## NbPd2 (I4/mmm), (110) surface, 11.8 Å film
DFT-LDA results
density of states within about 0.2 eV of the Fermi level: 0.788 states/eV per atom

## BaAu<sub>3</sub>Ge (P4/nmm)
DFT-LDA results
remark: doubtful: it includes the strain energy of another functional's geometry
formation energy: -0.50 eV per atom

## (001)-oriented Y<sub>3</sub>Fe<sub>4</sub>Ga<sub>4</sub> surface (I-43m), film thickness 3.6 Å
HSE12 results
net magnetic moment: 0.82 μB per atom

## TiCoSi (P-62m)
MS-PBEl results
density of states within about 0.4 eV of the Fermi level: 0.622 states/eV per atom

## YPt2Ge2 (P4/nmm)
GGA-PBEsol results
lowest optical phonon at the zone centre (negative if imaginary): 48.42 cm⁻¹

## TaW2S4Se2 (Cm), sheet, 2 layers
SCAN+rVV10 results
remark: doubtful
work function: 5.54 eV

## (100)-oriented YbAu<sub>2</sub>Si<sub>2</sub> surface (I4/mmm), film thickness 6.4 Å
HSE03 results
calculated band gap: 0.00 eV

## (10-10)-oriented ZrCu<sub>2</sub>Sn surface (P6<sub>3</sub>/mmc), film thickness 11.1 Å
r²SCAN+SOC results
remark: doubtful: it includes the strain energy of another functional's geometry
surface energy: 1.86 J/m²

## (100)-oriented Nb<sub>8</sub>Mn surface (I4/mmm), film thickness 9.7 Å
HSE results
density of states within about 0.2 eV of the Fermi level: 0.756 states/eV per atom

## (11-20)-oriented RhCo<sub>3</sub>Ni<sub>2</sub> surface (P3m1), film thickness 7.6 Å
vdW-DF-C09 results
density of states within about 0.2 eV of the Fermi level: 1.409 states/eV per atom
spin polarisation near the Fermi level: -56.82 %
largest spin moment on one atom: 1.923 μB

## Ca<sub>3</sub>Rh (Pnma)
SevenNet-l3i5 (machine-learned potential) results
volume: 30.2 Å³ per atom

## (10-10)-oriented Mn<sub>2</sub>AlO<sub>6</sub> surface (P-31m), film thickness 16.3 Å
MACE-MPA-0 (machine-learned potential) results
surface energy: 1.75 J/m²